Relaxed structures from a DFT study of the reaction O-AlH2(NEtMe2)* + H2O → O-AlH(OH)(NEtMe2)* + H2 (co-reactant's ligand exchange; following O-H* + AlH3(NEtMe2) → O-AlH2(NEtMe2)* + H2; the grafted Al is bonded to one O of the surface) on α-cristobalite SiO2(101) with 4.9 single silanols per nm²

They can include metastable forms, forms that only their symmetry keeps from distorting, and reference structures, such as a clean host or a free molecule. Many lattices were held, and may come from another functional. Learned potentials proposed many of the starting structures, and made any amorphous part.

A slab (1 Al, 4 C, 28 H, 1 N, 65 O and 32 Si atoms), relaxed in r2SCAN+rVV10 with the first 40 atoms held:
131
Lattice="12.8567 0 0 -2.0524 12.6918 0 0 0 27.5" pbc="T T F"
H 7.08 2.814 6
H 3.353 5.987 6
H -0.375 9.16 6
H 8.755 12.333 6
H 1.73 0.184 6.474
H 10.859 3.357 6.474
H 7.132 6.53 6.474
H 3.405 9.703 6.474
O 5.86 1.102 7.332
O 2.133 4.275 7.332
O 11.262 7.448 7.332
O 7.535 10.621 7.332
Si 6.589 2.542 7.355
Si 2.862 5.715 7.355
Si -0.866 8.888 7.355
Si 8.264 12.061 7.355
Si 2.254 0.295 7.843
O 9.267 0.518 7.773
Si 11.383 3.467 7.843
O 5.539 3.691 7.773
Si 7.656 6.64 7.843
O 1.812 6.864 7.773
Si 3.929 9.813 7.843
O 10.941 10.037 7.773
O 0 2.816 7.898
O 9.129 5.989 7.898
O 5.402 9.162 7.898
O 1.675 12.335 7.898
Si 5.232 0.017 8.345
O 2.383 1.84 8.29
Si 1.505 3.19 8.345
O 11.512 5.013 8.29
Si 10.634 6.363 8.345
O 7.785 8.186 8.29
Si 6.907 9.536 8.345
O 4.058 11.358 8.29
O 7.806 2.577 8.414
O 4.078 5.75 8.414
O 0.351 8.923 8.414
O 9.481 12.096 8.414
Si 10.776 11.238 8.847
Si 9.109 1.72 8.854
O 10.409 2.679 8.865
Si 5.378 4.892 8.855
O 6.682 5.847 8.865
Si 1.65 8.064 8.851
O 2.954 9.019 8.866
O -0.774 12.189 8.868
O 5.237 0.653 9.83
O 1.528 3.839 9.819
O 10.678 7.008 9.821
O 6.925 10.175 9.829
O 1.452 7.465 10.339
O 10.524 10.654 10.331
O 8.952 1.151 10.36
O 5.191 4.325 10.359
O 0.132 2.128 11.236
O 9.222 5.324 11.207
O 5.493 8.499 11.245
Si 4.599 0.405 11.295
Si 0.882 3.567 11.265
Si 10.005 6.742 11.254
Si 6.279 9.916 11.281
O 1.768 11.677 11.265
O -0.168 4.748 11.614
O 8.976 7.938 11.591
O 3.589 1.611 11.665
O 5.265 11.114 11.656
Si 11.071 10.824 11.842
Si 9.432 1.364 11.896
Si 5.673 4.525 11.894
Si 1.939 7.678 11.869
O -0.32 10.178 11.971
O 7.153 3.919 12.124
O 3.413 7.062 12.1
O 10.905 0.763 12.168
O 2.055 9.237 12.246
O 9.538 2.931 12.28
O 5.797 6.09 12.285
O -1.652 12.381 12.257
O 5.793 0.433 12.388
Si 12.468 1.094 12.379
O 2.043 3.616 12.383
Si 8.696 4.304 12.359
O 11.156 6.756 12.392
Si 4.948 7.461 12.373
O 7.453 9.923 12.398
Si 1.199 10.611 12.356
Si -0.378 5.891 12.743
Si 8.769 9.052 12.748
O 8.377 0.584 12.838
Si 3.353 2.751 12.801
O 0.896 6.882 12.826
O 10.047 10.046 12.836
Si 5.058 12.271 12.774
O 4.64 3.738 12.856
O -0.102 1.761 13.843
O 8.918 5.028 13.811
O 5.121 8.158 13.839
O 1.301 11.222 13.812
H 0.841 1.83 14.076
H 9.826 4.984 14.147
O 2.951 2.126 14.232
O -0.726 5.194 14.18
H 8.698 7.374 14.218
H 6.018 8.153 14.2
O 8.473 8.313 14.171
O 4.814 11.631 14.249
H -0.334 4.329 14.347
H 4.83 10.672 14.344
H 3.553 1.507 14.741
H -1.191 9.452 14.84
H 0.504 8.929 14.858
H -1.04 11.66 14.863
Al 1.93 11.431 15.397
C -0.399 9.034 15.463
O 4.363 0.43 15.658
H 5.298 0.652 15.663
H 1.501 0.39 15.796
H -0.711 8.029 15.759
C -0.85 12.035 15.867
H 2.861 10.317 16.037
N 0.251 11.271 16.501
H -1.761 11.958 16.472
C -0.147 9.842 16.719
H 0.664 9.389 17.296
H -1.043 9.855 17.355
H 2.855 0.22 17.705
C 0.534 11.864 17.829
H 1.372 11.334 18.287
H -0.347 11.775 18.474

A slab (1 Al, 4 C, 28 H, 1 N, 65 O and 32 Si atoms), relaxed in r2SCAN+rVV10 with the first 40 atoms held:
131
Lattice="12.8567 0 0 -2.0524 12.6918 0 0 0 27.5" pbc="T T F"
H 7.08 2.814 6
H 3.353 5.987 6
H -0.375 9.16 6
H 8.755 12.333 6
H 1.73 0.184 6.474
H 10.859 3.357 6.474
H 7.132 6.53 6.474
H 3.405 9.703 6.474
O 5.86 1.102 7.332
O 2.133 4.275 7.332
O 11.262 7.448 7.332
O 7.535 10.621 7.332
Si 6.589 2.542 7.355
Si 2.862 5.715 7.355
Si -0.866 8.888 7.355
Si 8.264 12.061 7.355
Si 2.254 0.295 7.843
O 9.267 0.518 7.773
Si 11.383 3.467 7.843
O 5.539 3.691 7.773
Si 7.656 6.64 7.843
O 1.812 6.864 7.773
Si 3.929 9.813 7.843
O 10.941 10.037 7.773
O 0 2.816 7.898
O 9.129 5.989 7.898
O 5.402 9.162 7.898
O 1.675 12.335 7.898
Si 5.232 0.017 8.345
O 2.383 1.84 8.29
Si 1.505 3.19 8.345
O 11.512 5.013 8.29
Si 10.634 6.363 8.345
O 7.785 8.186 8.29
Si 6.907 9.536 8.345
O 4.058 11.358 8.29
O 7.806 2.577 8.414
O 4.078 5.75 8.414
O 0.351 8.923 8.414
O 9.481 12.096 8.414
Si 1.646 8.063 8.847
Si 10.778 11.239 8.844
Si 9.109 1.72 8.854
O 10.408 2.678 8.865
Si 5.377 4.893 8.856
O 6.682 5.847 8.866
O 2.955 9.013 8.869
O -0.773 12.191 8.867
O 5.25 0.656 9.829
O 1.55 3.842 9.817
O 10.667 7.004 9.825
O 6.935 10.148 9.842
O 1.405 7.458 10.325
O 10.543 10.659 10.33
O 8.954 1.142 10.358
O 5.183 4.338 10.364
O 0.155 2.114 11.204
O 9.244 5.318 11.237
Si 4.636 0.377 11.297
Si 0.907 3.549 11.26
Si 10.025 6.737 11.275
O 5.542 8.474 11.304
Si 6.331 9.89 11.314
O 1.85 11.628 11.26
O -0.146 4.72 11.619
O 9.007 7.933 11.643
O 3.599 1.554 11.683
O 5.312 11.086 11.685
Si 1.937 7.633 11.839
Si -1.734 10.835 11.827
Si 9.458 1.35 11.886
Si 5.677 4.504 11.9
O -0.271 10.177 11.932
O 3.409 6.979 11.977
O 10.936 0.747 12.133
O 7.161 3.9 12.092
O 2.087 9.182 12.248
O -1.593 12.392 12.241
O 9.553 2.915 12.273
Si 1.25 10.571 12.343
O 5.839 0.429 12.38
Si 12.495 1.087 12.353
O 2.065 3.574 12.383
Si 8.7 4.283 12.365
O 5.775 6.058 12.352
O 11.198 6.739 12.39
Si 4.913 7.425 12.359
O 7.507 9.902 12.425
O 8.424 0.559 12.843
Si 3.371 2.706 12.806
Si -0.355 5.857 12.752
O 0.93 6.84 12.833
Si 8.848 9.067 12.794
O 10.107 10.082 12.835
Si 5.094 12.26 12.778
O 4.66 3.689 12.855
O -0.097 1.769 13.816
O 8.859 4.969 13.836
O 5 8.187 13.802
O 1.344 11.178 13.802
H 0.84 1.818 14.073
O 2.98 2.093 14.247
H 9.765 5.044 14.168
O -0.688 5.153 14.186
H -0.386 4.243 14.297
H 8.369 7.521 14.323
O 8.758 8.401 14.268
O 4.793 11.638 14.254
H 5.056 10.724 14.413
H 4.511 7.819 14.542
H 3.588 1.471 14.74
H 0.413 8.957 14.812
H -1.266 9.525 14.88
H -0.958 11.729 14.875
Al 1.993 11.384 15.378
C -0.457 9.077 15.46
O 4.441 0.379 15.64
H 5.376 0.593 15.581
H 1.622 0.426 15.838
H -0.79 8.077 15.753
C -0.758 12.078 15.886
H 2.893 10.236 16.014
N 0.321 11.271 16.502
H -1.671 12.012 16.489
C -0.127 9.856 16.715
H 0.683 9.363 17.26
H -1.001 9.896 17.381
H 3.005 0.185 17.714
C 0.638 11.842 17.833
H 1.453 11.271 18.283
H -0.243 11.787 18.482

A slab (1 Al, 4 C, 28 H, 1 N, 65 O and 32 Si atoms), relaxed in r2SCAN+rVV10 with the first 40 atoms held:
131
Lattice="12.8567 0 0 -2.0524 12.6918 0 0 0 27.5" pbc="T T F"
H 7.08 2.814 6
H 3.353 5.987 6
H -0.375 9.16 6
H 8.755 12.333 6
H 1.73 0.184 6.474
H 10.859 3.357 6.474
H 7.132 6.53 6.474
H 3.405 9.703 6.474
O 5.86 1.102 7.332
O 2.133 4.275 7.332
O 11.262 7.448 7.332
O 7.535 10.621 7.332
Si 6.589 2.542 7.355
Si 2.862 5.715 7.355
Si -0.866 8.888 7.355
Si 8.264 12.061 7.355
Si 2.254 0.295 7.843
O 9.267 0.518 7.773
Si 11.383 3.467 7.843
O 5.539 3.691 7.773
Si 7.656 6.64 7.843
O 1.812 6.864 7.773
Si 3.929 9.813 7.843
O 10.941 10.037 7.773
O 0 2.816 7.898
O 9.129 5.989 7.898
O 5.402 9.162 7.898
O 1.675 12.335 7.898
Si 5.232 0.017 8.345
O 2.383 1.84 8.29
Si 1.505 3.19 8.345
O 11.512 5.013 8.29
Si 10.634 6.363 8.345
O 7.785 8.186 8.29
Si 6.907 9.536 8.345
O 4.058 11.358 8.29
O 7.806 2.577 8.414
O 4.078 5.75 8.414
O 0.351 8.923 8.414
O 9.481 12.096 8.414
Si 1.645 8.064 8.846
Si 10.779 11.239 8.843
Si 9.11 1.721 8.851
O 10.408 2.679 8.865
Si 5.377 4.892 8.858
O 6.681 5.847 8.865
O 2.955 9.013 8.87
O -0.773 12.191 8.868
O 5.254 0.65 9.832
O 1.553 3.845 9.815
O 10.664 7.006 9.825
O 6.926 10.141 9.847
O 1.388 7.469 10.324
O 10.547 10.654 10.328
O 8.963 1.134 10.351
O 5.191 4.33 10.363
O 0.186 2.098 11.199
O 9.258 5.313 11.241
Si 4.643 0.359 11.298
Si 0.924 3.54 11.261
Si 10.034 6.732 11.28
O 5.542 8.461 11.32
Si 6.332 9.875 11.324
O 1.872 11.601 11.256
O -0.139 4.698 11.632
O 3.602 1.528 11.694
O 9.016 7.924 11.662
O 5.319 11.074 11.715
Si 1.948 7.613 11.83
Si -1.715 10.82 11.82
Si 9.489 1.345 11.87
Si 5.697 4.489 11.897
O 3.421 6.961 11.918
O -0.253 10.153 11.913
O 10.964 0.734 12.113
O 7.181 3.879 12.078
O -1.565 12.376 12.238
Si 12.523 1.071 12.345
O 9.583 2.908 12.257
O 5.801 6.043 12.343
O 2.11 9.158 12.273
Si 1.264 10.548 12.338
O 5.844 0.409 12.387
O 2.088 3.567 12.377
Si 8.717 4.268 12.363
O 11.216 6.733 12.386
Si 4.912 7.391 12.367
O 7.518 9.899 12.426
O 8.459 0.553 12.832
Si 3.386 2.694 12.808
O 4.684 3.664 12.849
Si -0.343 5.846 12.756
O 0.949 6.819 12.829
Si 8.86 9.068 12.802
O 10.128 10.072 12.835
Si 5.116 12.274 12.78
O -0.078 1.749 13.811
O 8.866 4.935 13.84
O 1.345 11.165 13.794
O 4.969 7.998 13.875
H 0.859 1.807 14.069
O 2.986 2.087 14.25
H 9.769 5.039 14.17
O -0.685 5.158 14.194
H 4.258 8.585 14.155
H -0.366 4.256 14.325
O 8.771 8.436 14.29
O 4.807 11.705 14.28
H 8.253 7.632 14.396
H 3.587 1.46 14.744
H 5.465 11.136 14.69
H 0.458 8.918 14.825
H -1.234 9.451 14.887
H -0.968 11.657 14.864
Al 1.986 11.364 15.373
H 5.376 0.566 15.538
C -0.416 9.024 15.47
O 4.444 0.354 15.641
H 1.593 0.374 15.807
H -0.726 8.019 15.77
C -0.772 12.023 15.87
H 2.898 10.204 15.976
N 0.32 11.239 16.496
H -1.682 11.951 16.476
C -0.104 9.819 16.721
H 0.712 9.344 17.273
H -0.981 9.85 17.382
H 2.973 0.178 17.692
C 0.624 11.831 17.822
H 1.448 11.279 18.28
H -0.257 11.767 18.47

A slab (1 Al, 4 C, 28 H, 1 N, 65 O and 32 Si atoms), relaxed in r2SCAN+rVV10 with the first 40 atoms held:
131
Lattice="12.8567 0 0 -2.0524 12.6918 0 0 0 27.5" pbc="T T F"
H 7.08 2.814 6
H 3.353 5.987 6
H -0.375 9.16 6
H 8.755 12.333 6
H 1.73 0.184 6.474
H 10.859 3.357 6.474
H 7.132 6.53 6.474
H 3.405 9.703 6.474
O 5.86 1.102 7.332
O 2.133 4.275 7.332
O 11.262 7.448 7.332
O 7.535 10.621 7.332
Si 6.589 2.542 7.355
Si 2.862 5.715 7.355
Si -0.866 8.888 7.355
Si 8.264 12.061 7.355
Si 2.254 0.294 7.843
O 9.266 0.518 7.774
Si 11.383 3.467 7.843
O 5.539 3.691 7.774
Si 7.656 6.64 7.843
O 1.812 6.864 7.774
Si 3.929 9.813 7.843
O 10.942 10.037 7.774
O 0 2.816 7.898
O 9.129 5.989 7.898
O 5.402 9.162 7.898
O 1.675 12.335 7.898
Si 5.232 0.017 8.345
O 2.383 1.84 8.29
Si 1.505 3.19 8.345
O 11.512 5.013 8.29
Si 10.634 6.363 8.345
O 7.785 8.186 8.29
Si 6.907 9.536 8.345
O 4.058 11.358 8.29
O 7.806 2.577 8.414
O 4.078 5.75 8.414
O 0.351 8.923 8.414
O 9.48 12.096 8.414
Si 1.645 8.064 8.845
Si 10.778 11.24 8.843
Si 9.11 1.72 8.851
O 10.409 2.679 8.866
Si 5.377 4.892 8.858
O 6.681 5.848 8.866
O 2.955 9.013 8.87
O -0.772 12.191 8.869
O 5.257 0.653 9.831
O 1.552 3.847 9.815
O 10.66 7.006 9.826
O 6.926 10.142 9.846
O 8.965 1.129 10.35
O 1.392 7.465 10.322
O 10.543 10.661 10.33
O 5.19 4.328 10.363
O 0.19 2.095 11.197
O 1.874 11.596 11.239
Si 4.643 0.354 11.295
Si 0.925 3.538 11.261
O 9.26 5.313 11.251
Si 10.036 6.733 11.285
O 5.548 8.461 11.324
Si 6.335 9.876 11.324
O -0.139 4.694 11.636
O 3.599 1.518 11.697
O 9.017 7.924 11.671
O 5.32 11.073 11.717
Si 1.956 7.61 11.827
Si -1.712 10.821 11.82
Si 9.492 1.341 11.869
Si 5.7 4.481 11.896
O 3.43 6.96 11.914
O -0.251 10.147 11.902
O 10.967 0.729 12.114
O 7.184 3.869 12.072
O -1.56 12.374 12.247
Si 12.526 1.071 12.346
O 9.588 2.904 12.25
O 5.806 6.035 12.344
O 2.116 9.156 12.265
Si 1.267 10.543 12.322
O 5.84 0.399 12.388
O 2.093 3.567 12.373
Si 8.718 4.261 12.365
O 11.224 6.738 12.383
Si 4.922 7.384 12.367
O 7.523 9.905 12.425
O 8.46 0.552 12.832
Si 3.387 2.688 12.807
O 4.688 3.653 12.848
Si -0.338 5.848 12.755
O 0.958 6.815 12.826
Si 8.864 9.073 12.806
O 10.138 10.068 12.838
Si 5.117 12.273 12.784
O -0.078 1.756 13.809
O 8.859 4.914 13.848
O 1.341 11.167 13.775
O 4.983 7.977 13.881
H 0.858 1.835 14.066
H 4.339 8.649 14.13
O 2.974 2.09 14.248
H 9.76 5.04 14.176
O -0.684 5.172 14.198
H -0.351 4.279 14.347
O 8.771 8.455 14.301
O 4.813 11.703 14.284
H 8.178 7.708 14.43
H 5.508 11.205 14.724
H 3.55 1.457 14.761
H -0.937 10.223 14.84
H -0.794 12.461 15.026
H 0.965 8.651 15.189
Al 1.929 11.347 15.376
H -0.589 7.881 15.496
O 4.343 0.336 15.711
H 5.278 0.556 15.709
C 0.101 8.647 15.858
C -0.624 9.977 15.856
H 2.887 10.236 15.988
C -0.629 12.365 16.1
N 0.179 11.146 16.348
H 1.959 0.549 16.465
H -1.532 9.925 16.472
H -1.598 12.281 16.605
H 0.436 8.345 16.852
C 0.443 11.029 17.798
H 1.051 10.146 17.994
H 0.99 11.913 18.13
H -0.502 10.956 18.348

A slab (1 Al, 4 C, 28 H, 1 N, 65 O and 32 Si atoms), relaxed in r2SCAN+rVV10 with the first 40 atoms held:
131
Lattice="12.8567 0 0 -2.0524 12.6918 0 0 0 27.5" pbc="T T F"
H 7.08 2.814 6
H 3.353 5.987 6
H -0.375 9.16 6
H 8.755 12.333 6
H 1.73 0.184 6.474
H 10.859 3.357 6.474
H 7.132 6.53 6.474
H 3.405 9.703 6.474
O 5.86 1.102 7.332
O 2.133 4.275 7.332
O 11.262 7.448 7.332
O 7.535 10.621 7.332
Si 6.589 2.542 7.355
Si 2.862 5.715 7.355
Si -0.866 8.888 7.355
Si 8.264 12.061 7.355
Si 2.254 0.294 7.843
O 9.266 0.518 7.774
Si 11.383 3.467 7.843
O 5.539 3.691 7.774
Si 7.656 6.64 7.843
O 1.812 6.864 7.774
Si 3.929 9.813 7.843
O 10.942 10.037 7.774
O 0 2.816 7.898
O 9.129 5.989 7.898
O 5.402 9.162 7.898
O 1.675 12.335 7.898
Si 5.232 0.017 8.345
O 2.383 1.84 8.29
Si 1.505 3.19 8.345
O 11.512 5.013 8.29
Si 10.634 6.363 8.345
O 7.785 8.186 8.29
Si 6.907 9.536 8.345
O 4.058 11.358 8.29
O 7.806 2.577 8.414
O 4.078 5.75 8.414
O 0.351 8.923 8.414
O 9.48 12.096 8.414
Si 10.776 11.238 8.846
Si 9.109 1.72 8.855
O 10.409 2.678 8.865
Si 5.378 4.892 8.856
O 6.681 5.848 8.866
Si 1.65 8.064 8.851
O 2.955 9.019 8.867
O -0.774 12.189 8.869
O 5.238 0.654 9.831
O 1.53 3.839 9.819
O 10.679 7.009 9.821
O 6.927 10.174 9.829
O 1.452 7.467 10.34
O 10.522 10.654 10.33
O 8.952 1.149 10.361
O 5.191 4.326 10.36
O 0.136 2.126 11.236
O 9.228 5.32 11.208
O 5.501 8.493 11.247
Si 4.603 0.401 11.296
Si 0.885 3.565 11.265
Si 10.008 6.74 11.254
Si 6.284 9.912 11.283
O 1.772 11.673 11.262
O -0.164 4.747 11.615
O 8.979 7.934 11.594
O 3.591 1.605 11.67
O 5.267 11.107 11.659
Si 11.073 10.822 11.839
Si 9.434 1.36 11.896
Si 5.676 4.522 11.895
Si 1.942 7.678 11.869
O -0.317 10.174 11.962
O 7.156 3.917 12.123
O 3.417 7.061 12.096
O 10.908 0.758 12.165
O 2.058 9.236 12.25
O 9.54 2.927 12.281
O 5.799 6.086 12.291
O -1.648 12.378 12.256
O 5.797 0.427 12.388
Si 12.471 1.091 12.377
O 2.048 3.614 12.381
Si 8.7 4.301 12.359
O 11.161 6.756 12.391
Si 4.952 7.458 12.374
O 7.458 9.922 12.399
Si 1.2 10.608 12.352
Si -0.374 5.89 12.744
Si 8.773 9.05 12.75
O 8.381 0.579 12.838
Si 3.356 2.748 12.802
O 0.9 6.881 12.826
O 10.053 10.043 12.836
Si 5.062 12.265 12.776
O 4.644 3.733 12.857
O -0.102 1.756 13.842
O 8.921 5.025 13.811
O 5.12 8.157 13.839
O 1.296 11.224 13.807
H 0.841 1.832 14.073
H 9.829 4.982 14.146
O 2.949 2.128 14.235
O -0.724 5.196 14.181
H 8.7 7.373 14.22
H 6.016 8.155 14.201
O 8.479 8.314 14.174
H 4.819 10.666 14.342
O 4.822 11.626 14.252
H -0.324 4.336 14.355
H 3.546 1.507 14.746
H -1.154 9.433 14.787
H -1.054 11.634 14.839
H 0.54 8.907 14.861
C -0.382 9.016 15.436
Al 1.914 11.426 15.396
O 4.346 0.423 15.67
H 5.28 0.644 15.682
H -0.705 8.013 15.726
H 1.486 0.372 15.758
C -0.868 12.019 15.839
H 2.848 10.312 16.034
H -1.781 11.951 16.441
N 0.227 11.259 16.485
C -0.168 9.829 16.698
H 0.629 9.38 17.297
H -1.081 9.838 17.308
H 2.803 0.213 17.695
C 0.493 11.854 17.817
H 1.331 11.333 18.283
H -0.394 11.755 18.453
